r2SCAN+D4 run on Ca3SiO in Imma, sulfur at the oxygen position, 1 in 6 finished: substitutional energy = 3.38 eV
GGA-PBEsol run on Mg6Nb4O15F in Cm finished: cell length a = 11.64 Å, unit-cell parameter b = 6.133 Å, lattice constant c = 10.36 Å
HSE run on Pt5Cu in C2/m, (110) surface, 8.0 Å film finished: calculated bandgap energy = 0.00 eV
GGA-PBEsol run on MnBiO4, (110) film, about 8 Å thick (on the ordered crystal's own axes) finished: cell length a = 6.376 Å, unit-cell parameter b = 10.21 Å, mean nearest-neighbour distance = 1.793 Å, separation of the outermost nuclei along the surface normal = 6.925 Å